crystal, symmetry, system, functional, remark, defect formation energy [eV]
rhombohedral BaCu4As2, "R-3m, rhombohedral", "neutral barium vacancy, vs. pure elements, 28 atoms/cell", PBEsol, -, 2.7
trigonal Ti3AgS6, "P-31c, trigonal", "neutral titanium interstitial, vs. pure elements, 40 atoms/cell", HSE06, doubtful: it includes the strain energy of another functional's geometry, -0.9
orthorhombic Pd2Au5Zn, "Pbam, orthorhombic", "neutral gold antisite on the palladium site, vs. pure elements, 32 atoms/cell", HSE06, doubtful: it includes the strain energy of another functional's geometry, 0.6
rhombohedral MgY4AuZn2, "R-3m, rhombohedral", "neutral yttrium antisite on the magnesium site, vs. pure elements, 32 atoms/cell", PET-MAD-S 1.6 (machine-learned potential), doubtful, 1.1
MgLa2Zn3Al4, P-4m2, "neutral Zn vacancy (4-fold site), 30-atom cell, from the pure elements", PBEsol+D3(BJ), doubtful: it includes the strain energy of another functional's geometry, 2.4
tetragonal Ba7BiSb2O2, "I4/mmm, tetragonal", "neutral barium vacancy (site 2 of 3), vs. pure elements, 24 atoms/cell", r2SCAN, -, 1.4
tetragonal Y4Rh3Pt, "P4/mmm, tetragonal", "neutral rhodium vacancy (site 3 of 3), vs. pure elements, 32 atoms/cell", BEEF-vdW, doubtful: it includes the strain energy of another functional's geometry, 1.8
ZrWMoS6, -, "neutral Mo-on-S antisite (next to 2 Mo and 1 W) in a sheet, 27-atom cell, from the pure elements", r2SCAN, -, 3.6